DFT-r2SCAN run on Sr2Au3 [Cmcm] finished: ΔE_f = -0.80 eV atom⁻¹
DFT-r2SCAN run on Mg2Ag2Au3 [C2/m] finished: ΔE_f = -0.33 eV atom⁻¹
r2SCAN+rVV10 run on Rb3Na2US6 [C2/m] finished: ΔE_f = -1.34 eV atom⁻¹
DFT-r2SCAN run on Hf3Mn2Co [Pmmm] finished: ΔE_f = -0.14 eV atom⁻¹